Calculated properties

formula; space group; system; theory; remark; result
beta-C2S; -; neutral silicon vacancy defect (VSi), Si-rich limit; r²SCAN; -; change in net magnetic moment 0.0 μB
BaNpO2(PO4)·H2O; P21/c; (011) surface, ending in H (out of OH) over O (out of OH), NpO2 (out of NpO2H), O, H (out of NpO2H), H, H (out of OH), O (out of OH) and P; r²SCAN; -; "occupied surface-state energy referenced to the valence band top 0.13 eV; scalar surface stress ½ Tr f (positive if tensile) 0.3 N/m"
Zr2Cr4Si5; Ibam; neutral Zr vacancy, Zr-rich; r²SCAN; -; energy of formation 2.94 eV
Zr3Se; P42/n; (100) surface, ending in Zr over Se; r²SCAN; -; scalar surface stress ½ Tr f (positive if tensile) 1.5 N/m
Zn4(P2S6)3; C2/m, no. 12; -; r2SCAN+rVV10; -; "formation energy relative to the convex hull 0.0 meV/atom; cohesive energy per atom 3.43 eV/atom; ρ_calc 2.72 g/cm³"
cerium cobalt silicide CeCo2Si2; I4/mmm, no. 139; (001) surface plane, Si-terminated, with 2 Co beneath; r²SCAN; -; workfunction 4.81 eV
La2O2(O2); C2/m; N on O's site, site 4i at 0.43 0 0.57; r2SCAN with HSE06 band edges; -; "(+/0) donor level above the valence band 1.96 eV; donor ionization energy (+/0) 3.32 eV; acceptor ionization energy (0/−) 2.77 eV; (0/−) acceptor level below the conduction band 2.50 eV"
PdSi3P4(101) surface; I-42m, no. 121; terminated by a half-occupied layer of Pd, with P beneath, from the bulk band edges; r²SCAN; -; ionization potential 5.71 eV
Na3AsS3 (sodium thioarsenite); P213, no. 198; magnesium at the sodium position (MgNa), lattice site 4a (0.82 0.82 0.82), growth environment most favourable for its incorporation; r2SCAN with HSE06 band edges; further charges may be stable; defect formation enthalpy with the Fermi energy at midgap 0.96 eV
α-niobium dioxide(100) surface; I41/a, no. 88; O-terminated, with O and Nb beneath; r²SCAN; -; outward shift δz of outer O atoms with respect to mid-slab -0.20 Å
barium strontium arsenide BaSr2As2; P-3m1, no. 164; barium antisite on the strontium site (BaSr); r2SCAN+rVV10 with HSE06 band edges; -; "(+/0) donor level above the valence band 0.11 eV; donor ionization energy (+/0) 1.91 eV"
barium aluminum niobium oxide BaAlNbO5; C2/c, no. 15; niobium antisite on the aluminum site (NbAl); r2SCAN with HSE06 band edges; further charges may be stable; "(2+/+) double donor level above the valence band 3.71 eV; (2+/+) double donor level below the conduction band 0.77 eV"
Hf-Nb-Ga compound Hf3Nb2Ga3; P63/mcm, no. 193; (10-10) surface plane, Ga-terminated, with Nb beneath; r²SCAN; -; scalar surface stress ½ Tr f (positive if tensile) 3.6 N/m
InSb2S4Cl; C2/m, no. 12; tin at the antimony position (SnSb), 4i Wyckoff site with reduced coordinates (0.45, 0, 0.22); HSE06; further charges may be stable; "(+/−) transition level above the valence band 0.67 eV; (+/−) transition level below the conduction band 1.53 eV"
Pd(AsF6)2(01-2) surface; P-1, no. 2; terminated by 2 F, with 4 F beneath, from the bulk band edges; HSE06; -; conduction band minimum below the vacuum level 6.93 eV
nickel platinum silicide Ni3PtSi4; P21/m, no. 11; As at infinite dilution; r²SCAN; "it replaces Si; with a chemical potential of -0.31 eV for the replaced atom"; solution energy relative to the elemental solute 0.37 eV
m-zirconium oxide; -; lanthanum at the zirconium position complexed with lanthanum at the zirconium position (LaZr–LaZr); r²SCAN; the host may rearrange around La_Zr–La_Zr(0); binding energy Eb (positive means attraction) for La(Zr)^0 + La(Zr)^0 → (La(Zr)–La(Zr))^0 0.59 eV
K5AgO2S; P4/mmm, no. 123; silver vacancy defect (VAg); r2SCAN+rVV10 with HSE06 band edges; -; PL FWHM (300 K, hole capture, initial charge -1) 0.42 eV
AlVSbO6(110) surface; P42nm, no. 102; terminated by 3 O, with Al2V2Sb2O6 beneath, from the bulk band edges; r2SCAN+U; -; conduction band minimum below the vacuum level 5.53 eV
4H-silicon carbide; -; Zr(i) diffusion, +4 charge state; HSE06; -; energy barrier for migration within the (0 0 1) plane 1.85 eV
HgCd2S3; Cmc21; S on Cd's site; r2SCAN+rVV10 with HSE06 band edges; further charges may be stable; "zero-phonon line (ZPL) for electron capture at q = +1 0.92 eV; reorganization energy for electron capture by the q = +1 defect 0.44 eV; mean energy of the phonons coupled to electron capture by a center of charge +1 20 meV; classical electron capture barrier for charge state +1 0.13 eV; emission peak energy for radiative electron capture in charge state +1 0.48 eV; emission FWHM at 300 K for electron capture in charge state +1 0.36 eV"
Ag2BeGeSe4; I-4; Ge on Se's site; r2SCAN with HSE06 band edges; -; "no. of unpaired e⁻ (charge +1) 1; no. of unpaired e⁻ (charge 0) 0.00; no. of unpaired e⁻ (charge -1) 1"
rubidium silver sulfide RbAg3S2; C2/m, no. 12; nitrogen at the sulfur position (NS), 4i site at (0.48, 0, 0.77), under the growth conditions most favorable for the defect; r2SCAN with HSE06 band edges; -; "formation energy at the VBM for charge state +1 4.45 eV; formation energy at the VBM for charge state 0 4.33 eV; formation energy at the VBM for charge state -1 5.30 eV"
rubidium mercury tin telluride Rb2HgSnTe4; I-42m, no. 121; (110) surface plane, terminated by a half-occupied layer of Rb, with Te beneath; r2SCAN+rVV10; -; scalar surface stress ½ Tr f (positive if tensile) 0.1 N/m